Simulation summary

ferroelectric orthorhombic (Pca2_1) ZrO₂ with 3.12% uncompensated oxygen vacancies (per O site), (111) film, 0% biaxial, Zr₃₂O₆₂ cell, uniform reversal (polar and spacer layers interchange); DFT (LDA) (remark: not checked against measurements); total energy change on polarization reversal with the dopant configuration frozen: 11.5 meV per formula unit; c-axis spontaneous polarization, half the polarization change on switching: 58.2 μC cm⁻²
Q³ α-cristobalite SiO₂(101) surface (4.9 SiOH nm⁻²), band of the C-O stretch of CO bonded to Ru (the lower in wavenumber of 2 such; one mode per cell) at the reacting site after the step O-Ru(C5H5)(CO)2* + H2O → O-Ru(OH)(CO)2* + CpH (earlier: RuCpEt(CO)2 binds at O-H and loses Et as C2H6), A_cell = 1.6 nm²; r2SCAN+rVV10 (remark: not checked against measurements; the product may have lower forms); IR band intensity per simulation cell (electric field along the surface normal): 110 km/mol
a-InGaZnO₄ (6.9 OH/nm²), W atom (in C8H18N2W; bonded to 2 N, and to 2 O of the surface) of the adsorbed product of the step O-H* + O-W(NtBu)2(NMe2)* → (O)2W(NtBu)2* + HNMe2 (earlier: W(NtBu)2(NMe2)2 binds at O-H and loses NMe2 as HNMe2), θ = 0.86 nm⁻²; HSE06 ΔSCF on r2SCAN+rVV10 geometries (remark: not checked against measurements; one small patch, and a learned potential made the glass; the surface is metastable, as it has a lower form; the product may have lower forms; less sure for a transition metal in a compound); core-level W 4f7/2 binding-energy shift (relative to W bonded to 4 N in gaseous W(NtBu)2(NMe2)2): 0.57 eV
Nb-for-N substitution in a suspended h-BN monolayer; r2SCAN+rVV10 (remark: the same atoms are lower as another defect; such values missed their lab check); charge-state transition level (+/0) referenced to the VBM: 1.20 eV; ε(+1/0) − E_vac: -4.84 eV; charge-state transition level (0/-) referenced to the VBM: 3.74 eV; ε(0/-1) − E_vac: -2.30 eV
adsorbed B₂H₆ on bare Pd(111), coverage 0.95 per nm², reacted: split into B2H5 (on Pd) and H (on Pd), 2 B-H bonds opened; rev-vdW-DF2 (remark: the same calculation in r2SCAN+rVV10 missed its lab check; other products may be lower); reactive adsorption energy from the gas (negative if exothermic): -1.93 eV
hydroxyl-terminated hexagonal La₂O₃(0001) with a surface OH density of 10.0 nm⁻², surface O atom (bonded to 3 La, and to Hf of the adsorbate; 0.3 Å below the adsorbate-free surface's top heavy atom) beside the adsorbed product of the step O-Hf(NEtMe)3* + H2O → O-Hf(NEtMe)2(OH)* + HNEtMe (earlier: Hf(NEtMe)4 binds at O-H and loses NEtMe as HNEtMe), θ = 0.83 nm⁻²; r2SCAN ΔSCF on r2SCAN+rVV10 geometries (remark: its lab check passed, but had no case like this; one of several forms of this termination; the surface is metastable, as it has a lower form; the product may have lower forms; a little less sure, as it converged slowly); O 1s BE (vs. E_vac of the adsorbate-free surface, one-point calibration to experiment): 532.43 eV
MgO [Fm-3m], B on Mg's site next to Ga on Mg's site, charge 0, Cs symmetry, local vibrational mode: the 3rd highest of 3, mainly a stretch of Ga-B; DFT-r2SCAN (remark: may lie within the host's longitudinal optical band); mode kinetic energy fraction on O at 1.38 Å from the defect B atom (higher value of 2 such neighbors): 0.22; kinetic energy distribution (KED) fraction for the more weakly contributing of 2 O atoms located 1.38 Å from the defect B: 0.22; mode kinetic energy fraction on the defect B: 0.19; fraction of the mode's kinetic energy on a Ga atom 1.91 Å from the defect's B atom: 0.11; fractional contribution to the mode kinetic energy from an O atom in the neighbourhood of the defect: 0.06
amorphous Ga-Zn oxide (Ga:Zn = 1:2), Zn atom (bonded to 4 O at 1.92 to 2.01 Å), defect-free, quenched sample 7; LAK on r2SCAN geometries (remark: such values missed their lab check; a learned potential made the glass; the sign means little, as η is near 1); ⁶⁷Zn quadrupole coupling constant (C_Q): 15.2 MHz
otherwise clean GaN(10-10) surface, reaction SiH3* → SiH2* + H* (decomposition of an adsorbed fragment; the group's H moves to a surface Ga atom that is three or more bonds from its site, and its Si atom bonds to a surface N atom that is two bonds from its site) at two bonded surface atoms (Ga-H and N-SiH3), lateral cell area of 1.32 nm²; RPBE//r2SCAN+rVV10 (remark: r2SCAN+rVV10 missed its lab check on barriers); activation energy: 1.18 eV; reverse barrier: 0.59 eV
water-phase oxidation of Si-Si in the silicon model cluster SiH(SiH₃)F-SiH₃ by H₂O₂ with the F⁻ anion, 3 additional explicit water molecules, 1 M preassociated etchant, stepwise oxidation; PBE0-D3(BJ)/SMD//B3LYP-D4 (remark: this method missed its lab check; no saddle was found, so a constrained structure stands in for it); G(TS1) − G(separated reactants) for Si–O bond formation with H transfer at 25 °C: 39.5 kJ mol⁻¹
a single Mg adatom on 4H-SiC(0001), with one H on each top Si atom; transition-state theory on rev-vdW-DF2 (remark: the same calculation in r2SCAN+rVV10 missed its lab check on barriers; a barrier under about 0.01 eV isn't resolved; the prefactor is assumed, and may be tenfold off; only a scale, as the barrier is under 3 kT); Γ_hop per path in the easiest direction at 25 °C: 4.7e+12 s⁻¹; Γ_hop per path in the easiest direction at 100 °C: 6.3e+12 s⁻¹; Γ_hop per path in the easiest direction at 250 °C: 9.3e+12 s⁻¹; Γ_hop per path in the easiest direction at 400 °C: 1.2e+13 s⁻¹
amorphous hydrogenated silicon-rich nitride (SiN:H) with 13 atomic percent hydrogen (simulation cell Si₅₂N₅₆H₁₆), one NH3 molecule, lowest-energy site in one cell, centered 2.3 Å from the nearest atom of the pristine glass, shortest H–H contact 1.85 Å; r2SCAN on r2SCAN+rVV10 geometries (remark: not checked against measurements; the glass is a bond-switching model; for the intact gas, which may also react with the glass); binding energy of the dissolved species in the host (free gas as zero, negative if bound): -0.27 eV
bare β-Si3N4(0001), N atom (bonded to 2 C and Si) of intact adsorbed SiH(NMe2)3, coverage 0.67 per nm²; HSE06 ΔSCF on r2SCAN+rVV10 geometries (remark: its lab check passed, but had no case like this; the surface is metastable, as it has a lower form; at best metastable, as a reacted form is lower); N 1s BE (vs. E_vac of the adsorbate-free surface, one-point calibration to experiment): 404.82 eV; N 1s binding energy shift relative to the substrate peak: 2.16 eV
wurtzite zinc monoxide [P6₃mc], F at the O position neighboring Ag at the Zn position (FO–AgZn), charge +1, spin 1/2, about Cs symmetry, nucleus: O with 4 Zn at 1.94 to 2.04 Å, 3.04 Å from the atom with the most spin; DFT-HSE06; ¹⁷O isotropic hyperfine coupling constant: -9.44 MHz; anisotropic ¹⁷O hyperfine coupling constant b (A∥ = a + 2b): -2.31 MHz; ¹⁷O NQCC: -0.38 MHz; ηQ: 0.42; site spin magnetisation (Voronoi-cell integration): 0.015 electrons; spin-up minus spin-down s occupation in the atom's PAW sphere: 0.001 electrons
the reaction Ru(C2H5)Cp(CO)2* → Ru(cyclo[CCHCHCHCH])(C2H5)(CO)2* + H* on Ru(0001) precovered with 5.0 O per nm², 1.59 nm² cell; r2SCAN+rVV10//rev-vdW-DF2 (remark: the same calculation in rev-vdW-DF2 missed its lab check on clean surfaces' barriers); Ea from the adsorbed reactant: 0.48 eV
reaction CoH(tmeda)Cl* + H* → Co(tmeda)Cl* + H2* on Co(0001), tmeda: tetramethylethylenediamine; rev-vdW-DF2 (remark: this method puts whole depositions too far uphill; a pose with a barely broken bond is lower); reaction energy with each species adsorbed separately: 0.90 eV
bare (110)-oriented surface of rutile-structured TiO₂, surface O atom (bonded to 2 Ti, and to Zn of the adsorbate; level with the adsorbate-free surface's top heavy atom; one of 2 alike) beside the adsorbed product of the step ZnEt2 → ZnEt* + Et*, θ = 0.87 nm⁻²; HSE06 ΔSCF on r2SCAN+rVV10 geometries (remark: its lab check passed, but had no case like this; the product may have lower forms); O 1s BE (vs. E_vac of the adsorbate-free surface, one-point calibration to experiment): 535.63 eV; O 1s binding energy shift relative to the substrate peak: -0.51 eV
wurtzite Al₀.₆₇Sc₀.₃₃N(0001) thin-film capacitor with its top and bottom Nb(111) electrodes shorted together, film thickness: 8 cation planes, alloy order: zigzag minority-cation chains, electrodes: bcc Nb strained to the film, interfaces: abrupt, single domain; r2SCAN+rVV10 (remark: not checked against measurements); second in-plane principal strain ε2 of the electrode lattice-matched to the film (tension positive): 4.7 %; first principal strain ε1 of the electrode lattice-matched to the film (tension positive): 5.3 %
aluminium [Fm-3m], vacancy neighboring a H interstitial (V_Al–Hᵢ); DFT-r2SCAN (remark: not checked against measurements); relative formation energy of H (most stable site = 0): 0.30 eV
an extra Sn atom in amorphous LaAlO3, charge +1, mean over cells' lowest sites; DFT-r2SCAN (remark: a learned potential made the glass); Bader effective charge of Sn, positive for electron loss: 0.76 e; total spin magnetic moment: 1 μB
reaction Ni(iPr-dad)2* → Ni(CH3CH(CH3)NCHCHNC(CH3)CH3)(iPr-dad)* + H* on Al/Ni-terminated NiAl(110) precovered with 4.9 C2H5 per nm², 1.64 nm² cell, iPr-dad: 1,4-diisopropyl-1,4-diazabutadiene; RPBE//rev-vdW-DF2 (remark: the barrier may be too high, as the path starts above the reactants' lowest state); apparent activation energy relative to the gas-phase reactant: 3.37 eV; ΔEa,app (covered − clean), with gas-phase reference states: 1.94 eV
outward hopping of C atoms at the RuAl(110) surface with Al/Ru termination, 1.3 C nm⁻², initial state: lowest-energy site 2.15–4.3 Å deep, final state: lowest-energy site ≤ 2.15 Å deep; rev-vdW-DF2 + harmonic transition-state theory (remark: not checked against measurements); log10 of the rate coefficient in 1/s at 200 °C: -1.0; log10 of the rate coefficient in 1/s at 300 °C: 1.5; log10 of the rate coefficient in 1/s at 400 °C: 3.2
Sn(NMe2)4 adsorbed on bare TiN(111), ending in Ti, coverage 1.08 per nm², reacted: split into SnC6H16N3 (on Ti), C2H6N (on Ti) and 2 × H (on Ti), 1 Sn-N and 2 C-H bonds opened; r2SCAN+rVV10 (remark: this method missed its lab check; the slab's magnetism is unchecked; the slab's magnetism is probably much exaggerated); reactive adsorption energy from the gas (negative if exothermic): -10.75 eV
extra hydrogen atom in an interstitial position near the SiO₂/SiC(1-100) boundary (4H polytype), 1.8 Å from interface 2 in a-SiO₂, bonded to 1 O for q = +1 and to 1 O for q = -1; DFT-r2SCAN (remark: one site in one model; involves a charge that breaks a bond of the interface's own; the H stays a proton, with its electrons on the stack's own atoms; the same calculation in HSE06 missed its lab check); defect level (+1/0) above EV of 4H-SiC: 0.33 eV; defect level (0/-1) above EV of 4H-SiC: 1.13 eV
Ti on S's site in free-standing monolayer 1T-HfS2; r2SCAN+rVV10 (remark: depends on the cell's size; the same atoms are lower as another defect; not checked against measurements); E_f(q=0) relative to hcp Ti and α-S: 4.79 eV
Ga dangling bond with three N back-bonds plus an added O atom near the interface between Si₃N₄ and the polar faces of Al₀.₂₅Ga₀.₇₅N, cation-polar (0001) Al₀.₂₅Ga₀.₇₅N/Si₃N₄ interface #1, site 0.6 Å into Al₀.₂₅Ga₀.₇₅N; DFT-HSE06 (remark: one site in one model; the site was built around H, so may be tight; a lower structure may be missing; the passivant also bonds to other atoms; not checked against measurements); binding energy of O in the p-type limit (EF at the Al₀.₂₅Ga₀.₇₅N VBM, free-atom reference, positive if bound): 1.77 eV; energy cost of removing the bound O as a free atom with EF at mid-gap of Al₀.₂₅Ga₀.₇₅N: 5.49 eV
gaseous AlMe2(hmds), name: (bis(trimethylsilyl)amido)dimethylaluminium; G0W0@ωB97X-D3(BJ)//ωB97X-D3(BJ) (remark: not checked against measurements); ionisation energy of occupied level 8, counted from the highest, degenerate levels grouped: 13.5 eV; ionisation energy of occupied level 9, counted from the highest, degenerate levels grouped: 13.8 eV; ionisation energy of occupied level 10, counted from the highest, degenerate levels grouped: 14.2 eV; ionisation energy of occupied level 11, counted from the highest, degenerate levels grouped: 14.6 eV; ionisation energy of occupied level 12, counted from the highest, degenerate levels grouped: 15.2 eV; ionisation energy of occupied level 13, counted from the highest, degenerate levels grouped: 16.4 eV
aqueous [Pd(C2O4)2]²⁻, square planar, singlet, ligand bound by 4 carboxyl O; ligand, in any protonation state: oxalate; ωB97M-V/SMD//B3LYP-D4 with no outer waters; Pd charge in Knizia's intrinsic atomic orbital scheme: 0.97 e; mean intrinsic atomic orbital charge per oxalate ligand: -1.49 e
monoclinic hafnium(IV) oxide [P2₁/c], La at the Hf position neighboring C at the O position (LaHf–CO), at the O site with 4 Hf neighbors (average distance 2.20 Å), spin moment 1 μB in the 0 charge state and 0 μB in the -1 charge state; HISS (remark: such values missed their lab check); lattice relaxation energy in charge state 0, starting from the relaxed structure of charge state -1: 1.23 eV; dimensionless Huang–Rhys coupling constant S for the defect relaxing in charge state 0 from its charge -1 geometry: 32; effective vibrational energy ħΩ of the charge 0 state along the 0/-1 configuration coordinate: 33 meV; lattice relaxation energy in charge state -1, starting from the relaxed structure of charge state 0: 1.19 eV; dimensionless Huang–Rhys coupling constant S for the defect relaxing in charge state -1 from its charge 0 geometry: 33; effective vibrational energy ħΩ of the charge -1 state along the 0/-1 configuration coordinate: 31 meV
Ti in fcc Ir (at the Σ3 (112)[1-10] STGB), occupying Ir lattice sites, 2.76 solutes per nm²; PBEsol+SOC + Landauer transport (remark: the same calculation in r2SCAN missed its lab check on pure metals' clean boundaries; the solute hardly binds there; the solute's site lies off the boundary plane; may not be converged); solute-induced increase in specific grain boundary resistance: 0.158 fΩ m²; specific resistance: 0.760 fΩ m²; average electron reflection coefficient: 59.1 %; ballistic Landauer conductance per unit area: 0.7776 ×10¹⁵ S/m²
shorted MFM capacitor with a Pca21 ZrO₂(001) ferroelectric layer and SrVO₃(001) electrodes (VO₂ termination), 8 cation layers thick, cubic perovskite SrVO₃ electrodes strained to the film, abrupt single-domain model, P relative to cubic fluorite; PBEsol on r2SCAN+rVV10 geometries (remark: not checked against measurements; the electrode is strained by up to 6.3%; an electrode reconstructed; sensitive to spin); electric field in the film perpendicular to the interfaces (positive in the polarisation direction): 7.8 MV/cm
reaction Si₃H₈* → SiH₃SiH₂* + SiH₃* on the Co/Si termination of CoSi(100) precovered by iPr-amd at 1.3 per nm², 1.56 nm² cell, iPr-amd: N,N'-diisopropylacetamidinate; r2SCAN+rVV10//rev-vdW-DF2 (remark: the same calculation in rev-vdW-DF2 missed its lab check on clean surfaces' barriers; the slab's lower magnetic state isn't used; the clean surface's cell may differ in width); ΔEa,app (covered − clean), with gas-phase reference states: 0.27 eV